Simulation summary

r²SCAN run on triclinic GePd4 (No. 2), (1-11) slab (remark: on (1−11), next to Pd) finished: r²SCAN barrier height ΔE‡ for dissociating adsorbed H2S = 0.15 eV, adsorption energy ΔE_ads of H2S dissociated into neighboring fragments, calculated with r2SCAN = -1.31 eV, ETS(H2S dissociation, r²SCAN) = -0.628 eV
r²SCAN run on Sc6Ni5Ru (Cmmm), (100) surface (remark: on (100), S next to Ru and Sc, H to Sc) finished: r²SCAN barrier height ΔE‡ for dissociating adsorbed H2S = 0.21 eV
r²SCAN run on tetragonal GePd5Sc (No. 123), (112) slab (remark: on (112), next to Pd) finished: r²SCAN barrier height ΔE‡ for dissociating adsorbed H2S = 0.05 eV, ETS(H2S dissociation, r²SCAN) = -0.72 eV
r²SCAN run on hexagonal GePd2 (No. 189), (0001) slab (remark: on the Pd3Ge side of (0001), next to Pd) finished: r²SCAN barrier height ΔE‡ for dissociating adsorbed H2S = 0.29 eV, ETS(H2S dissociation, r²SCAN) = -0.324 eV, adsorption energy ΔE_ads of H2S dissociated into neighboring fragments, calculated with r2SCAN = -0.92 eV
r²SCAN run on orthorhombic NdNiRu (No. 74), (011) slab (remark: on (011), S next to Nd and Ni, H to Nd) finished: r²SCAN barrier height ΔE‡ for dissociating adsorbed H2S = 0.19 eV, ETS(H2S dissociation, r²SCAN) = -1.009 eV
r²SCAN run on NbPd6Zn (P4/mmm), (001) surface (remark: on the Pd side of (001), next to Pd) finished: r²SCAN barrier height ΔE‡ for dissociating adsorbed H2S = 0.11 eV, adsorption energy ΔE_ads of H2S dissociated into neighboring fragments, calculated with r2SCAN = -1.67 eV, ETS(H2S dissociation, r²SCAN) = -0.539 eV
r²SCAN run on B20 GaPd, (210) slab (remark: on (210), next to Pd) finished: r²SCAN barrier height ΔE‡ for dissociating adsorbed H2S = 0.50 eV, ETS(H2S dissociation, r²SCAN) = -0.027 eV, adsorption energy ΔE_ads of H2S dissociated into neighboring fragments, calculated with r2SCAN = -0.71 eV
r²SCAN run on W3NiB3 (Cmcm), (130) surface (remark: on (130), nearest to W) finished: r²SCAN barrier height ΔE‡ for dissociating adsorbed H2S = 0.15 eV, ETS(H2S dissociation, r²SCAN) = -1.157 eV
r²SCAN run on hexagonal Ge2Ni3Sr (No. 194), (0001) slab (remark: on (0001), S nearest to Sr, H to Ni) finished: r²SCAN barrier height ΔE‡ for dissociating adsorbed H2S = 0.01 eV, ETS(H2S dissociation, r²SCAN) = -0.685 eV
r²SCAN run on tetragonal AsHgPd5 (No. 123), (001) slab (remark: on the Pd side of (001), nearest to Pd) finished: r²SCAN barrier height ΔE‡ for dissociating adsorbed H2S = 0.15 eV, adsorption energy ΔE_ads of H2S dissociated into neighboring fragments, calculated with r2SCAN = -1.38 eV, ETS(H2S dissociation, r²SCAN) = -0.531 eV
r²SCAN run on tetragonal GaLa2Pt3Si4 (No. 115), (100) slab (remark: on the LaPtGaSi2 side of (100), next to La) finished: r²SCAN barrier height ΔE‡ for dissociating adsorbed H2S = 0.12 eV, ETS(H2S dissociation, r²SCAN) = -0.429 eV
r²SCAN run on tetragonal Pd8Pu (No. 139), (301) slab (remark: on (301), next to Pd) finished: r²SCAN barrier height ΔE‡ for dissociating adsorbed H2S = 0.08 eV, ETS(H2S dissociation, r²SCAN) = -0.696 eV